We ran PBEsol ΔSCF on r²SCAN+rVV10 geometries on a surface Ga atom (bonded to 3 As, and to O of the adsorbate; 0.5 Å below the adsorbate-free surface's top heavy atom) beside intact adsorbed O3 on bare In0.5Ga0.5As (110) substrate (coverage 0.69 × 10¹⁴ cm⁻²) (remark: its lab check passed, but had no case like this; the alloy is an ordered stand-in; at best metastable, as a reacted form is lower) and found that its Ga 2p3/2 chemical shift referenced to the substrate's own Ga 2p3/2 line is -0.46 eV. When a Ga atom (bonded to 2 C and Cl, and to O of the surface) of intact adsorbed GaMe2Cl on α-cristobalite SiO2(101) surface with 4.9 single silanol groups per nm² (coverage 0.61 × 10¹⁴ cm⁻²) is calculated with HSE06 ΔSCF on r²SCAN+rVV10 geometries (remark: not checked against measurements), the core-level Ga 2p3/2 binding-energy shift (relative to Ga bonded to 2 C and Cl in gaseous GaMe2Cl) is -1.07 eV. When a Ga atom (bonded to 3 C, and to As of the surface) of intact adsorbed GaMe3 on bare GaAs(110) (coverage 0.74 per nm²) is calculated with r²SCAN ΔSCF on r²SCAN+rVV10 geometries (remark: its lab check passed, but had no case like this; at best metastable, as a reacted form is lower), the Ga 2p3/2 chemical shift referenced to the substrate's own Ga 2p3/2 line is -0.80 eV, the Ga 2p3/2 core-level shift excluding final-state screening, relative to the same line of the substrate is -1.58 eV and the final-state contribution to the Ga 2p3/2 core-level shift relative to the substrate peak is 0.78 eV. We ran PBEsol ΔSCF on r²SCAN+rVV10 geometries on a surface Ga atom (bonded to 3 N, and to C of the adsorbate; 0.1 Å above the adsorbate-free surface's top heavy atom) beside intact adsorbed CO on bare GaN(10-10) (coverage 1.01 per nm²) (remark: its lab check passed, but had no case like this) and found that its Ga 2p3/2 chemical shift referenced to the substrate's own Ga 2p3/2 line is 0.35 eV.